Calculated properties

Compound; Symmetry; Functional; Remark; Highest phonon wavenumber at q = 0 (without LO–TO splitting) [cm⁻¹]
trigonal In₄NPAs₂; P3m1; GFN1-xTB (tight binding); without LO-TO splitting; 420
orthorhombic Ti₅Ir₆Al; Immm; MACE-MPA-0 (machine-learned potential); without LO-TO splitting; 328
tetragonal Y₂Hg₂In; P4/mbm; PET-OMAD-S (machine-learned potential); without LO-TO splitting; 166
Y3Tl; Pm-3m; r2SCAN meta-GGA; without LO-TO splitting; 170
triclinic C₄H₄O₂; P1̄; r2SCAN+D3(BJ); without LO-TO splitting; 3114
tetragonal K₃Na₂AuO₂Te; P4̄m2; SevenNet-0 (machine-learned potential); without LO-TO splitting; 571
tetragonal NbAu₄; I4/m; DFT (PBEsol); without LO-TO splitting; 166
hexagonal Mo₃GaC₂; P6₃/mmc; PET-OMat-S (machine-learned potential); without LO-TO splitting; 595
VPtGe; P21/m; HSE06 hybrid DFT; without LO-TO splitting; 331
monoclinic NbAu₃Ni; C2/c; PET-OMat-S (machine-learned potential); without LO-TO splitting; 200
VNbWRu3; P4mm; PET-MAD-S 1.6 (machine-learned potential); without LO-TO splitting; 280
monoclinic MgGeTl₂In₂O₈; Cm; SevenNet-0 (machine-learned potential); without LO-TO splitting; 598